Calculated properties

GGA-PBEsol predicts that Sr2RuTaO6 (space group P4/mmm) has a density of states within about 0.2 eV of the Fermi level of 0.277 states/eV per atom and a largest spin moment on one atom of 0.754 μB.
GGA-PBEsol gives stannite Cu2MnSnSe4 (space group I-42m) a density of states within about 0.2 eV of the Fermi level of 0.210 states/eV per atom, a spin polarisation near the Fermi level of 9.67 % and a largest spin moment on one atom of 4.006 μB.
GGA-PBEsol gives TaNbC2 (space group P-6m2) a density of states within about 0.2 eV of the Fermi level of 0.450 states/eV per atom and a mean Fermi velocity of 5.889 10⁵ m/s.
LAK predicts that CoPdCu (space group P-3m1) (biaxially strained by +1.5% in the (0001) plane, cell otherwise fixed) has a density of states within about 0.2 eV of the Fermi level of 0.663 states/eV per atom, a spin polarisation near the Fermi level of -58.25 % and a largest spin moment on one atom of 2.124 μB.
r²SCAN predicts that Be2Ta3 (space group P4/mbm) has a density of states within about 0.2 eV of the Fermi level of 0.711 states/eV per atom.
AM05 gives LaHg2 (space group P6/mmm) a density of states within about 0.2 eV of the Fermi level of 0.761 states/eV per atom and a mean Fermi velocity of 5.084 10⁵ m/s.
DFT-LDA gives MnBi2P2I2 (space group R-3m) ((0001) plane strained biaxially by -1.5%) (remark: doubtful) a density of states within about 0.2 eV of the Fermi level of 0.382 states/eV per atom and a spin polarisation near the Fermi level of -10.65 %.
GGA-PBE gives LiNi2Sn (space group Fm-3m) ((110) plane strained biaxially by +1%) a density of states within about 0.2 eV of the Fermi level of 0.638 states/eV per atom, a mean Fermi velocity of 5.184 10⁵ m/s, an energy relative to the unstrained cell of 1.506 meV/atom and a mean in-plane stress, positive in tension of 1.843 GPa.
DFT-LDA gives NiAg (space group P4/mmm) (remark: doubtful) a density of states within about 0.2 eV of the Fermi level of 1.237 states/eV per atom and a spin polarisation near the Fermi level of -43.50 %.
LAK predicts that ZrW2TiSi4 (space group Pmm2) has a density of states within about 0.2 eV of the Fermi level of 0.403 states/eV per atom.
GGA-PBEsol gives ScP2S4I (space group P4/mmm) (at 4.5 GPa) a density of states within about 0.2 eV of the Fermi level of 0.271 states/eV per atom.
GGA-PBEsol gives Zr3CN (space group R3c) (biaxially strained by +3.6% in the (0001) plane, cell otherwise fixed) a density of states within about 0.2 eV of the Fermi level of 0.823 states/eV per atom.
rSCAN predicts that PbGe7 (space group P3m1) has a density of states within about 0.2 eV of the Fermi level of 0.115 states/eV per atom.
GGA-PBE gives a two-dimensional (2D) nanosheet of TiSnSe4 (ε_biax = -0.8% in plane) (remark: doubtful) a density of states within about 0.2 eV of the Fermi level of 0.220 states/eV per atom.
r²SCAN predicts that C15b Laves phase MgCu4Sn (+2% strain applied along the [110] axis) has a density of states within about 0.2 eV of the Fermi level of 0.145 states/eV per atom, an energy relative to the unstrained cell of 2.799 meV/atom and a uniaxial stress, positive in tension of 3.274 GPa.
PBE+D3(BJ) predicts that Pt2Te3 (space group R-3m) (+3.6% strain applied along the [0001] axis) has a density of states within about 0.2 eV of the Fermi level of 0.283 states/eV per atom, an energy relative to the unstrained cell of 5.395 meV/atom and a uniaxial stress, positive in tension of 1.948 GPa.
WC predicts that CaCu5-type ThIr5 has a density of states within about 0.2 eV of the Fermi level of 1.095 states/eV per atom.
optB86b-vdW predicts that HfTaSe4 (space group C2/m) (lattice fixed to that of HfVSe4) has a density of states within about 0.2 eV of the Fermi level of 0.349 states/eV per atom.
GGA-PBEsol gives IrCoCu2Al4 (space group Cmm2) (+2.25% strain applied along the [010] axis) (remark: doubtful) a density of states within about 0.2 eV of the Fermi level of 0.090 states/eV per atom.
GGA-PBE gives VNb3N4 (space group R-3m) (at 15 GPa) a density of states within about 0.2 eV of the Fermi level of 0.549 states/eV per atom.
GGA-PBE gives CrNbN2 (space group P4/mmm) a density of states within about 0.2 eV of the Fermi level of 0.444 states/eV per atom, a mean Fermi velocity of 6.134 10⁵ m/s, a spin polarisation near the Fermi level of -1.52 % and a largest spin moment on one atom of 2.280 μB.
r2SCAN+SOC predicts that L12 LaPd3 has a density of states within about 0.2 eV of the Fermi level of 0.230 states/eV per atom, a mean Fermi velocity of 7.906 10⁵ m/s, a shear modulus (Hill average) of 48.06 GPa, a Young's modulus (Hill average) of 127.0 GPa, an elastic constant C11 of 179.2 GPa and an elastic constant C12 of 88.53 GPa.
GGA-PBE gives Hf2Zn (space group I4/mmm) a density of states within about 0.2 eV of the Fermi level of 0.718 states/eV per atom and a mean Fermi velocity of 3.947 10⁵ m/s.
GGA-PBEsol predicts that a sheet of Zr2Sn2SSe7 (-1.2% uniaxial strain in its plane, at right angles to a shortest lattice vector) has a density of states within about 0.2 eV of the Fermi level of 0.195 states/eV per atom, an energy relative to the unstrained cell of 0.941 meV/atom and a uniaxial stress, positive in tension of -0.507 N/m.
vdW-DF-cx predicts that TiVSi4 (space group Amm2) ((010) plane strained biaxially by -2.4%) (remark: doubtful: the k-mesh, or the interpolation on it, may be too coarse) has a density of states within about 0.2 eV of the Fermi level of 0.517 states/eV per atom.
GGA-PBE gives RuRh (space group R-3m) ((11-20) plane strained biaxially by -0.75%) (remark: doubtful: the average over energy may be far from the value at the Fermi level itself, and can even change the other way) a density of states within about 0.2 eV of the Fermi level of 1.053 states/eV per atom.
PBE+D3(BJ) predicts that In3SbSe3Te3 (space group Pm) has a density of states within about 0.2 eV of the Fermi level of 0.181 states/eV per atom.
PBE+D3 gives NaCl-type LaTe a density of states within about 0.2 eV of the Fermi level of 0.701 states/eV per atom, a mean Fermi velocity of 6.359 10⁵ m/s, a Drude plasma energy (mean over directions) of 4.904 eV and a resistivity times mean free path, ρλ (mean over directions) of 13.89 10⁻¹⁶ Ω m².
GGA-PBEsol gives Mg4GaSb (space group R-3m) a density of states within about 0.2 eV of the Fermi level of 0.194 states/eV per atom.
GGA-PBEsol predicts that ZrRuSi (space group P-62m) has a density of states within about 0.2 eV of the Fermi level of 0.440 states/eV per atom.
DFT-LDA predicts that IrPb (space group P6/mmm) has a density of states within about 0.2 eV of the Fermi level of 0.397 states/eV per atom.
DFT-LDA gives MgSiN2 (space group P-6m2) a density of states within about 0.2 eV of the Fermi level of 0.588 states/eV per atom and a mean Fermi velocity of 2.111 10⁵ m/s.